* amorphous InGaZnO4 of low density (4.75 g/cm³), In atom (bonded to 4 O; 2.54 Å from the defect) at interstitial H (charge +1; as a hydroxyl; nearest metals In at 2.5 Å, In at 2.5 Å, Zn at 2.6 Å, In at 2.7 Å and In at 2.7 Å): DFT-r2SCAN (remark: such values missed their lab check, which had only other elements; a learned potential made the glass) indium-115 quadrupolar coupling C_Q -267 MHz, EFG tensor asymmetry 0.50